Calculated properties

Rb3Ca2PbBr9 (P-3m1, no. 164) by r2SCAN+rVV10 -> calculated least direct gap with spin-orbit coupling 3.73 eV
BaCaSnCl6 (P-31c, no. 163) by r2SCAN+rVV10 -> calculated least direct gap with spin-orbit coupling 4.10 eV